tetragonal copper dialuminide (CuAl2) (space group #140), zinc atoms randomly occupying aluminum lattice sites, 6.2 defects per 100 lattice sites, i.e. 9% of the Al sublattice by LDA on PBEsol geometries => electronic density of states at the Fermi energy, N(E_F) 0.36 states/(eV atom)
gas-phase formation of VO(SiCl3)Cl2 and HCl from VOCl3 and SiHCl3 by silylation by transition-state theory with Eckart tunneling on ωB97M-V//ωB97X-D3(BJ) (remark: not checked against measurements) => base-10 logarithm of the high-pressure-limit probability of reaction per collision at 100 °C -29.2, base-10 logarithm of the high-pressure-limit probability of reaction per collision at 200 °C -24.2, base-10 logarithm of the high-pressure-limit probability of reaction per collision at 300 °C -20.8, base-10 logarithm of the high-pressure-limit probability of reaction per collision at 400 °C -18.5
diamond-cubic Ge (space group Fd-3m), Pd on Ge's site, net spin 1 μB at charge -1 and 0 μB at charge -2 by HSE06 + one-dimensional multiphonon theory (remark: the spin is unsure; the carrier changes its orbital on the way; from an extrapolated curve; other routes probably dominate; such values missed their lab check badly, and real capture can be far faster) => hole trapping cross-section at room temperature, direct multiphonon mechanism, trap charge -2 before capture 3.1e-20 cm², hole trapping cross-section at 450 K, direct multiphonon mechanism, trap charge -2 before capture 2.8e-18 cm², C_p (300 K, direct multiphonon capture, defect charge q = -2 before capture) 5.8e-13 cm³/s, thermal activation energy of σ_p near 300 K, hole capture by the defect in charge state -2 0.33 eV
wurtzite zinc oxide, substitutional Os impurity at the Zn site (Os_Zn), charge +3, spin 1/2, about Cs symmetry, nucleus: Os with 5 O at 1.79 to 2.07 Å, part of the defect and with the most spin by HSE06 (remark: transition-metal guests' couplings missed their lab check; much of the isotropic part may be the PAW potential's error; the PAW potential made test molecules' isotropic parts too large; the orbital term is left out, and may be large; the isotropic part lacks core polarization; in a test radical the isotropic part was over 25% off the all-electron value) => ¹⁸⁹Os isotropic hyperfine coupling constant -312 MHz
bare bixbyite Y2O3(111), C atom (in CH3O; bonded to 3 H and O) of reacted MeOH (split into CH3O (on Y) and H (on O)), coverage 0.52 per nm² by PBEsol ΔSCF on r²SCAN+rVV10 geometries (remark: not checked against measurements; other products may be lower) => BE(C 1s) − BE(1s of C bonded to 3 H and O in gaseous MeOH) -1.28 eV
α-cristobalite SiO2(101) with 4.9 single silanols per nm², band of the bend of OH bonded to Mg and Si (mixed with the Si-O stretch of OH bonded to Mg and Si; the lower in wavenumber of 2 such; one mode per cell) at the reacting site after the step Mg-O-H* + HfCl4 → Mg-O-HfCl3* + HCl (earlier: MgCp2 binds at O-H and loses Cp as CpH, then H2O replaces the grafted group's Cp with OH, releasing CpH), 1.6 nm² cell by rev-vdW-DF2 (remark: not checked against measurements; the product may have lower forms) => surface-normal component of the infrared intensity per cell 19 km/mol
Zn 6-atom cluster on dimerized Si(100)-(2×1) carrying a single H on every dimer atom, lowest-energy geometry found, no chemical reaction with the support by rev-vdW-DF2 (remark: the same calculation in r2SCAN+rVV10 missed its lab check; another search's cluster is lower in this method; a larger cell may hold a lower, longer shape; rests on an intact structure that is metastable against reacting with the surface) => E_b/n relative to isolated adatoms (positive = attractive) 0.12 eV, detachment energy of one atom to an isolated adatom 0.00 eV, energy per metal atom referenced to the bulk phase of the metal 0.83 eV, E_bind per atom, free-atom reference (positive = stable) 0.27 eV, E_4 + E_2 − E_N (adsorbed clusters, N the total number of atoms) 0.28 eV, E_3 + E_3 − E_N (adsorbed clusters, N the total number of atoms) 0.10 eV
magnesium- and hafnium-codoped wurtzite AlN, with 16.7% and 16.7% of cation sites occupied, respectively, ε = -1% (biaxial), (0001) film, Al32Mg8Hf8N48 SQS supercell, collective wurtzite-to-wurtzite inversion via the layered-hexagonal geometry by r²SCAN+rVV10 (remark: not checked against measurements) => polarization reversal barrier 324.4 meV per formula unit, ΔE between final and initial polarization states, E_final − E_initial, with dopants kept on their original sites -6.1 meV per formula unit, P_s = ΔP/2 along the c axis 122.5 μC/cm2
Ti solute atom at the [001] symmetric tilt Σ5 (210) grain boundary in face-centred cubic Al, Γ = 1/0.89 atoms/nm² by r2SCAN (remark: only its sign was checked against measurements; may depend on the cell's size) => Rice-Wang change in work of separation per solute atom, solute at its most stable site on either fracture surface (negative if embrittling) 0.25 eV, change in ideal work of separation per area, solute in its most stable free-surface site on either side 0.04 J/m²
one Si atom on a free-standing h-BN sheet, one layer thick, with a 21.8° tilt boundary of pentagonal and heptagonal rings containing B–B bonds, faces of the relaxed defect differ, and one is labelled the upper face by transition-state theory on rev-vdW-DF2 on r²SCAN+rVV10 geometries (remark: not checked against measurements; bonds of the sheet break open; the atom probably desorbs more easily than it passes; rough, by a factor of ten or more; no tunnelling) => base-10 log of the rate constant for penetrating the sheet in s⁻¹, from the site reached on landing from above, at 25 °C -23.7, base-10 log of the rate constant for penetrating the sheet in s⁻¹, from the site reached on landing from above, at 400 °C -3.7
ZnBr2/PtSe2 bilayer with CdI2-type ZnBr2 over PtSe2, antiparallel, in AbC AcB stacking, site order bottom to top, uppercase = anion, coherently strained layers by optB86b-vdW (remark: not checked against measurements; sensitive to the choice of valence shells) => interlayer spacing d (between the facing atomic planes) 3.155 Å
clean 4H-SiC(11-20) surface, C atom (in CH3In; bonded to 3 H and In) of reacted InMe3 (split into CH3In (on C and Si), CH3 (on Si) and CH3 (on C)), coverage 0.93 × 10¹⁴ cm⁻² by HSE06 ΔSCF on r²SCAN+rVV10 geometries (remark: its lab check passed, but had no case like this; other products may be lower) => E_B(C 1s) (adsorbate-free surface E_vac = 0, calibrated to one experimental line) 288.88 eV, C 1s chemical shift referenced to the substrate's own C 1s line 0.98 eV